Computed values

According to r²SCAN+rVV10, (Ga, P) co-doped monoclinic Hf$_{0.5}$Zr$_{0.5}$O$_{2}$ (P21/c) with 3.12% Ga and 3.12% P on the cation sites (relaxed lattice parameters and positions (zero stress), one Hf$_{15}$Zr$_{15}$GaPO$_{64}$ SQS, no configurational averaging) has a Z*(Ga), mean of 3.62 e, a Z*(Hf), mean of 5.18 e, a Z*(Zr), mean of 5.22 e, a Z*(P), mean of 4.14 e and a Z*(O), mean of -2.56 e.